Calculated properties

Calculations on the band of the Hf-N stretch of N bonded to two C and Hf (mixed with the skeletal bend at N bonded to two C and Hf; the lower in wavenumber of 2 such; one mode per cell) at the reacting site before the step O-Hf(C5H5)(NMe2)2* → O-HfH(C5H5)(NMe2)* + MeN=CH2 (earlier: HfCp(NMe2)3 binds at O-H and loses NMe2 as HNMe2) on hydroxylated (101) face of α-cristobalite SiO2 with 4.9 OH nm⁻² present as single silanols (cell area 1.6 nm²) with rev-vdW-DF2 yield a mean length of the stretching bonds of 2.122 Å.